Calculated properties

LDA predicts that Si3GeSn2 (I-4m2) has a bulk elastic modulus of 69 GPa. PBEsol gives Cu2CdGeSeSTe2 (Cm) (remark: without LO-TO splitting) a maximum zone-center phonon frequency (no LO-TO splitting) of 309 cm^-1. optB88-vdW predicts that ZnSiAs2 (R3m) (+2% biaxial strain in the (11-20) plane) (remark: without LO-TO splitting) has a maximum zone-center phonon frequency (no LO-TO splitting) of 390 cm^-1. r2SCAN gives CdTiTeO6 (P312) a mean atomic volume of 12.3 Å^3/atom. rVV10 predicts that F (R-3m) (under an applied pressure of 6 GPa) (remark: without LO-TO splitting) has a maximum zone-center phonon frequency (no LO-TO splitting) of 889 cm^-1. optB88-vdW predicts that Sc4PAs3 (Cmmm) (+3% uniaxial strain along [010], other dimensions held) has a DOS within ~0.2 eV of EF of 0.127 states/eV per atom. PBEsol predicts that CuSc2InN (P4/mmm) has a density of 6.000 g/cc, a mean nearest-neighbour distance of 2.291 angstrom, a lattice parameter a of 4.369 angstrom, a lattice parameter c of 4.092 angstrom and a ⟨d⟩ from the Cu site to its 2 NNs of 2.046 angstrom. optPBE-vdW predicts that CrMn2Ni (Fm-3m) (+2.4% biaxial strain parallel to (001)) (remark: doubtful; without LO-TO splitting) has a maximum zone-center phonon frequency (no LO-TO splitting) of 246 cm^-1.